crystal; symmetry; method; remark; m_e* [mₑ]
Al₄NP₃; P3m1; r2SCAN; -; 0.23
AsSBr; P-1; optB88-vdW; -; 0.35
CaAl2S4; Cccm; r2SCAN; -; 0.79
Mg₂Cd₂Se₃Te; Pm; SG4; -; 0.12
Fr₂AsIBr₄; I4mm; PBEsol; -; 0.85
Hf₂Ir₂BiSb; P4̄m2; SCAN+rVV10; -; 0.08
MgCd₅S₄Te₂; Cm; WC; -; 0.12
Al5P3As2; Imm2; LDA; doubtful; 0.33
ordered In₀.₈Al₀.₂Sb; I4̄m2; r2SCAN; -; 0.03
InGaAlN₃; Cm; r2SCAN; -; 0.18
KLi₂F₃; I4/mmm; r2SCAN; -; 0.63
SrMgSF2; P4mm; AM05; -; 0.40
GaAl2B2N5; Cm; optB88-vdW; doubtful; 0.45
KScTeSe; P1; r²SCAN+D3(BJ)-ATM; doubtful; 0.72
Cd₂HgZnS₄; R3m; LDA; -; 0.09
RbNaAuSb; Ama2; r²SCAN+D4; doubtful; 0.51
Mg3AlGaS6; R3m; BLYP; doubtful: the gap is so narrow that the bands may be inverted; 0.35
Al₂STe₂; I4₁md; MS-PBEl; -; 0.44
KTlS; P21/m; PBEsol+D3(BJ); -; 0.40
Mg₃CdZn₄Se₈; P3m1; PBEsol; -; 0.11
Cs₂SiCl₅Br; I4mm; LDA; -; 0.75
AgHg₂BS₄; Pmn2₁; PBEsol; -; 0.10
SrCaPb₂O₆; Pmc2₁; r²SCAN+rVV10; -; 0.50
SrZn₂O₃; Immm; HLE17; -; 0.33
CdB₂GeO₆; R3̄; AM05; -; 0.50
RbCsPtF₆; P312; r2SCAN; -; 3.47
SrPbHg2O2S2; P3m1; rVV10; -; 0.26
SrSn2N2; R-3m; vdW-DF2; -; 0.16
VGe₂I₆; C2/m; LDA; -; 1.04
Ca₃Lu₄O₉; R32; PBEsol; -; 0.40
Cs₂BaZn₂Se₃S; Cm; PBEsol+D3(BJ); -; 0.26
PbZn₃Hg₂S₅Se; Cm; r²SCAN+rVV10; -; 0.21